Calculated properties

## Zn3Mn2MgSe6 (No. 189)
SevenNet-0 (machine-learned potential) results
remark: doubtful: the cell and its end members may not have kept one structure
mixing enthalpy with respect to P-62m MgMn5Se6 and P-62m MgZn5Se6: -13.25 meV atom⁻¹